The (100) surface of Mn2ZrGe2 (I4/mmm) (5.6 Å film) was studied in DFT-PBEsol, where its spin polarisation near the Fermi level equals -4.76 % and its largest spin moment on one atom equals 2.795 μB.

Al substituting for Fe in FeIr4 (C2/m) (1 in 6) was studied in DFT-PBEsol, where its density of states within about 0.4 eV of the Fermi level equals 0.916 states/eV per atom, its spin polarisation near the Fermi level equals 0.97 %, its net spin moment of the cell equals 2.703 μB and its largest spin moment on one atom equals 2.449 μB.

Within r2SCAN+D3(BJ), a nanosheet of monoclinic BiSe₂ (#12) (2 monolayers) is found to have a cleavage energy of 0.53 J/m².

The (001) face of orthorhombic InSn (#59) (thickness t = 6.7 Å) was studied in DFT-PBEsol, where its surface energy equals 0.38 J/m².

A film with its surfaces parallel to the (100) planes of KNa₂VO₄ (≈14-Å-thick layer with the outermost O substituted by S, indices in the ordered crystal's lattice basis) was studied in DFT-HSE06, where its calculated band gap equals 3.19 eV.

Within DFT-HSE06, a v_V (q = 0) center (next to 4 Al and 10 V) in orthorhombic V₃Al (#65) (supercell of 36 atoms) is found to have a density of states within about 0.4 eV of the Fermi level of 0.790 states/eV per atom.

Within r2SCAN+rVV10, a Pb_Al center (site 9 of 9) in tetragonal PtAgCuAl₉ (#99) (sublattice concentration 1/36) is found to have a density of states within about 0.4 eV of the Fermi level of 0.290 states/eV per atom.

Within DFT-HSE06, an As_Sn center in monoclinic IrSnSe (#14) (sublattice concentration 1/12) is found to have a calculated widest gap near the Fermi level of 0.506 eV and a calculated gap between filled and empty levels of 0.000 eV.

A Re_Cu center in orthorhombic MgCu₂SiS₄ (#31) (sublattice concentration 1/8) was studied in DFT-HSE06 (remark: doubtful: differences from other cells or methods may come from unequal k-meshes, smearings or other settings), where its largest spin moment on one atom equals 0.985 μB.

An O_F center in trigonal Rb₂NbF₆ (#164) (sublattice concentration 1/18) was studied in PBEsol+DMFT, where its largest lasting moment of a d shell in the paramagnet equals 0.021 μB and its largest instantaneous moment of a d shell equals 1.233 μB.

monoclinic CsZnAs (#12) was studied in PBEsol0, where its calculated widest gap near the Fermi level equals 2.307 eV and its calculated gap between filled and empty levels equals 2.307 eV.

Within DFT-r2SCAN, a Zn_Si center (site 4 of 4) in 8H-SiC (3.12% Zn substitution) is found to have a lattice constant a of 3.080 Å, a lattice constant c of 20.23 Å, a mean distance from the doped site to its 4 nearest neighbours of 2.047 Å and a change in volume per atom of 0.657 %.

Within DFT-HSE06, the (110) face of tetragonal WIr₂Ga (#123) (thickness t = 10.0 Å) (remark: doubtful: it includes the strain energy of another functional's geometry) is found to have a surface energy of 2.87 J/m².

Within DFT-r2SCAN, Cu substituting for Rh in Rh2Pd (I4/mmm) (1 in 18) is found to have a density of states within about 0.4 eV of the Fermi level of 1.541 states/eV per atom.

The (100) face of monoclinic HgC₄N₂H₄Br₂ (#12) (thickness t = 11.9 Å) was studied in DFT (LDA), where its electron affinity equals 4.15 eV.

Within DFT-HSE06, a Zr_Rh center in Rh (sublattice concentration 1/27) is found to have a density of states within about 0.4 eV of the Fermi level of 0.913 states/eV per atom.